Task: estimate the r2SCAN result for MgGeB<sub>2</sub>O<sub>6</sub> [P-31c, No. 163].
Answer: magnetization M 0.00 μB per atom

Q: What does r2SCAN give for PbCrO3 [Pm-3m]?
A: The magnetization M is 0.40 μB per atom.